First-principles data

Formula  Symmetry  Case  Method  Remark  Substitutional energy [eV]
WMoRhAl5  P4/mmm, No. 123  Cd dopant on an Al site (Cd_Al) (next to 6 Al, 2 Mo, 2 Rh and 2 W), 1-in-20 replacement  r²SCAN-L  doubtful: it includes the strain energy of another functional's geometry  1.62
AgCuIn2Se4  I-42m, No. 121  Sb dopant on a Se site (Sb_Se), 1-in-16 replacement  DFT (PBEsol)  -  1.30